stannite Cu2CdSiTe4 (space group I-42m)
functional: DD-r2SCANH with spin-orbit coupling
offset of the lowest direct gap above the band gap computed with DD-r²SCANH: 0.04 eV

wurtsalt N2ZnZr
functional: DD-r2SCANH with spin-orbit coupling
offset of the lowest direct gap above the band gap computed with DD-r²SCANH: 0.70 eV

SSeSn (space group P21/c)
functional: DD-r2SCANH with spin-orbit coupling
offset of the lowest direct gap above the band gap computed with DD-r²SCANH: 0.00 eV

walstromite (BaCa2O9Si3)
functional: DD-r2SCANH with spin-orbit coupling
offset of the lowest direct gap above the band gap computed with DD-r²SCANH: 0.00 eV

I2O5Sb4 (space group P21/c)
functional: DD-r2SCANH with spin-orbit coupling
offset of the lowest direct gap above the band gap computed with DD-r²SCANH: 0.40 eV

CsS4Sb2 (space group P-1)
functional: DD-r2SCANH with spin-orbit coupling
offset of the lowest direct gap above the band gap computed with DD-r²SCANH: 0.40 eV

cadmium telluromolybdate (space group P-421m)
functional: DD-r2SCANH with spin-orbit coupling
offset of the lowest direct gap above the band gap computed with DD-r²SCANH: 0.10 eV

AlGa2Te3 (space group C2/m)
functional: DD-r2SCANH with spin-orbit coupling
offset of the lowest direct gap above the band gap computed with DD-r²SCANH: 0.05 eV

BiLa3O7 (space group Cmcm)
functional: DD-r2SCANH with spin-orbit coupling
offset of the lowest direct gap above the band gap computed with DD-r²SCANH: 0.25 eV

OPb2Se (space group C2/c)
functional: DD-r2SCANH with spin-orbit coupling
offset of the lowest direct gap above the band gap computed with DD-r²SCANH: 0.18 eV

erbium vanadate (space group I41/a)
functional: DD-r2SCANH
remark: 4f levels left out
offset of the lowest direct gap above the band gap computed with DD-r²SCANH: 0.00 eV

SnSi2O6 (space group C2/c)
functional: DD-r2SCANH with spin-orbit coupling
offset of the lowest direct gap above the band gap computed with DD-r²SCANH: 0.08 eV

Ga2Mg2Se5 (space group P-3m1)
functional: DD-r2SCANH with spin-orbit coupling
offset of the lowest direct gap above the band gap computed with DD-r²SCANH: 0.00 eV

hafnium(IV) oxide (space group P42/nmc)
functional: DD-r2SCANH with spin-orbit coupling
offset of the lowest direct gap above the band gap computed with DD-r²SCANH: 0.07 eV

CaGa2Te4 (space group I422)
functional: DD-r2SCANH with spin-orbit coupling
offset of the lowest direct gap above the band gap computed with DD-r²SCANH: 0.46 eV

double perovskite AlCa2O6Ta
functional: DD-r2SCANH with spin-orbit coupling
offset of the lowest direct gap above the band gap computed with DD-r²SCANH: 0.09 eV

As2In2ORb2 (space group C2/m)
functional: DD-r2SCANH with spin-orbit coupling
offset of the lowest direct gap above the band gap computed with DD-r²SCANH: 0.00 eV

ordered CdSe0.5S0.5 (space group I-42d)
functional: DD-r2SCANH with spin-orbit coupling
offset of the lowest direct gap above the band gap computed with DD-r²SCANH: 0.00 eV

Mg3Si4O10(O2) (space group Cc)
functional: DD-r2SCANH
offset of the lowest direct gap above the band gap computed with DD-r²SCANH: 0.00 eV

zinc-blende copper monobromide
functional: DD-r2SCANH with spin-orbit coupling
offset of the lowest direct gap above the band gap computed with DD-r²SCANH: 0.00 eV

BiI2LaO2 (space group P4mm)
functional: DD-r2SCANH with spin-orbit coupling
offset of the lowest direct gap above the band gap computed with DD-r²SCANH: 0.21 eV

O4SbTa (space group Pnna)
functional: DD-r2SCANH with spin-orbit coupling
offset of the lowest direct gap above the band gap computed with DD-r²SCANH: 0.00 eV

ternary skutterudite Ge3Ir2S3 (space group R-3)
functional: DD-r2SCANH with spin-orbit coupling
offset of the lowest direct gap above the band gap computed with DD-r²SCANH: 0.28 eV

In6O12W (space group R-3)
functional: DD-r2SCANH with spin-orbit coupling
offset of the lowest direct gap above the band gap computed with DD-r²SCANH: 0.00 eV

AlAs3Ca3 (space group Pnma)
functional: DD-r2SCANH with spin-orbit coupling
offset of the lowest direct gap above the band gap computed with DD-r²SCANH: 0.00 eV

SSeSi (space group P21/c)
functional: DD-r2SCANH with spin-orbit coupling
offset of the lowest direct gap above the band gap computed with DD-r²SCANH: 0.08 eV

Ga2GeMgN4 (space group I-42m)
functional: DD-r2SCANH with spin-orbit coupling
offset of the lowest direct gap above the band gap computed with DD-r²SCANH: 0.00 eV

Ga2Ru (space group Fddd)
functional: DD-r2SCANH with spin-orbit coupling
offset of the lowest direct gap above the band gap computed with DD-r²SCANH: 0.87 eV

chalcopyrite magnesium germanium diarsenide
functional: DD-r2SCANH with spin-orbit coupling
offset of the lowest direct gap above the band gap computed with DD-r²SCANH: 0.00 eV

O5SbTa (space group Cc)
functional: DD-r2SCANH with spin-orbit coupling
offset of the lowest direct gap above the band gap computed with DD-r²SCANH: 0.00 eV

KLiHgTe2 (space group I-4m2)
functional: DD-r2SCANH with spin-orbit coupling
offset of the lowest direct gap above the band gap computed with DD-r²SCANH: 0.00 eV

N2OTi2 (space group P1)
functional: DD-r2SCANH
offset of the lowest direct gap above the band gap computed with DD-r²SCANH: 0.00 eV